DFT results

Mo(110)-(2×1) with 0.5 ML of O in threefold hollow sites, surface Mo atom (bonded to O and 10 Mo, and to Cl of the adsorbate; 1.1 Å below the adsorbate-free surface's top heavy atom; one of 2 alike) beside reacted SiMe3Cl (split into C3H9Si (on O) and Cl (on Mo)), adsorption density 0.89 nm⁻² / r²SCAN on r²SCAN+rVV10 geometries (remark: other products may be lower) / Bader charge on Mo in the ground state: 0.46 e / q<sub>Bader</sub>(Mo) with the core hole (hole charge included): 0.02 e / initial-state ΔBE(Mo 3d5/2) range across like atoms (max − min): 0.08 eV
2H-MoS<sub>2</sub> (P6<sub>3</sub>/mmc), H at an interstitial site, 2H polytype, at the measured lattice, charge +1, atom: Mo with 6 S at 2.37 to 2.42 Å, 3.4 Å from the defect / r²SCAN / ground-state Bader charge of Mo: 1.23 e / Bader charge difference Δq of Mo (defective minus pristine crystal): -0.01 e
W2C (P-31m), Mo migration by the vacancy mechanism, on W's site, paired with a vacancy of W / r²SCAN / Bader charge on Mo in the most stable configuration: 0.82 e / magnetic moment of Mo in the lowest-energy state: 0.0 μB / relaxation volume in the lowest-energy state: -4.1 Å³ / closest Mo-C contact in the lowest-energy structure: 2.10 Å
Mo_Nb in a-NbN, mean of the per-site values / r²SCAN (remark: a learned potential made the glass) / QTAIM charge of Mo: 1.11 e / QTAIM atomic volume of Mo: 13.8 Å³ / magnetic moment of the molybdenum atom, m(Mo): 0.0 μB / shortest interatomic distance from Mo: 2.11 Å
Mo_Ta in a-Ta<sub>50</sub>C<sub>25</sub>N<sub>25</sub>, mean of the per-site values / r²SCAN (remark: a learned potential made the glass) / QTAIM charge of Mo: 0.92 e / QTAIM atomic volume of Mo: 14.3 Å³ / magnetic moment of the molybdenum atom, m(Mo): 0.0 μB / shortest interatomic distance from Mo: 2.08 Å
tetragonal TiTaN<sub>2</sub> (I4<sub>1</sub>/amd), Mo at an interstitial site, ordered phase of the alloy / r²SCAN / q<sub>Bader</sub>(Mo): 0.38 e / Mo site moment, m(Mo): 0.0 μB / relaxation volume ΔV<sub>rel</sub>: 24.7 Å³ / d<sub>min</sub>(Mo-N): 2.01 Å / d<sub>min</sub>(Mo-Ti): 2.21 Å / d<sub>min</sub>(Mo-Ta): 2.54 Å
AlN(10-10) (clean surface), Mo atom (in ClMoO2; bonded to 2 O and Cl, and to 2 N of the surface) of reacted MoO2Cl2 (split into ClMoO2 (on Al and N) and Cl (on Al)), adsorption density 1.08 nm⁻² / r²SCAN on r²SCAN+rVV10 geometries (remark: other products may be lower; less sure, as electrons probably drifted into a level that the hole pulls down) / q<sub>Bader</sub>(Mo) with the core hole (hole charge included): 2.09 e / Bader electrons gained by the adsorbate upon core-hole creation (overestimates the charge transfer): 0.81
molybdenum interstitial in hydrogenated silicon nitride glass (SiN:H), 20 at.% hydrogen, q = +2, average of the lowest-energy sites of the cells / r²SCAN (remark: the glass is a bond-switching model) / QTAIM charge of Mo: 1.28 e / total spin magnetic moment: 2 μB
TiN(100) (clean surface), Mo atom (bonded to 2 O and 2 Cl, and to N of the surface) of intact adsorbed MoO2Cl2, adsorption density 0.86 nm⁻² / r²SCAN on r²SCAN+rVV10 geometries / Bader charge on Mo in the ground state: 1.80 e / q<sub>Bader</sub>(Mo) with the core hole (hole charge included): 1.40 e / Bader electrons gained by the adsorbate upon core-hole creation (overestimates the charge transfer): 1.20
(101) surface of α-cristobalite SiO<sub>2</sub> with a single-silanol density of 4.9 nm⁻², Mo atom (in C2H5Cl3Mo; bonded to C and 3 Cl, and to O of the surface) of the adsorbed product of the step O-MoCl4* + BEt3 → O-MoEtCl3* + BEt2Cl (earlier: MoCl5 binds at O-H and loses Cl as HCl), adsorption density 0.61 nm⁻² / r²SCAN on r²SCAN+rVV10 geometries (remark: the product may have lower forms) / Bader charge on Mo in the ground state: 2.06 e / q<sub>Bader</sub>(Mo) with the core hole (hole charge included): 1.75 e / ground-state μ<sub>spin</sub>(Mo): 0.86 μB / local spin magnetic moment on Mo in the core-hole state: 0.80 μB / Bader electrons gained by the adsorbate upon core-hole creation (overestimates the charge transfer): 0.32